Computed values

With DFT-PBE, we obtain for Nd₂PdO₄ [#139] (same cell size and shape as Nd₂CuO₄) a magnetic moment of 0.85 μ_B/atom.

Calculations on La₂PdZn [#123] with PET-OMat-S (machine-learned potential) yield a formation enthalpy of -0.53 eV/atom.

With DFT-PBE, we obtain for Ni₃Ge₅As₆ [#217] a lattice parameter along the a axis of 10.19 Å.

Calculations on AgCuNiSn [#25] (uniaxial [001] strain of -1.5%) with DFT-PBE yield a largest Cu–ligand distance in the first coordination shell of 2.990 Å and a mean transverse strain ε_trans of 0.528 %.

Calculations on Ca₂ScNbO₆ [#123] with DFT-r2SCAN yield a formation enthalpy of -3.29 eV/atom.

Calculations on PtS [P42/mmc] (-1% biaxial strain in the (001) plane) with SevenNet-0 (machine-learned potential) (remark: without LO-TO splitting) yield a highest optical phonon frequency at Γ of 382 cm⁻¹.

With DFT-PBEsol, we obtain for MnHg₂S₃ [#119] a mean atomic volume of 23.3 Å³/atom.

Calculations on Bi₂RuScO₆ [#146] with DFT-PBEsol yield a mean atomic volume of 12.7 Å³/atom.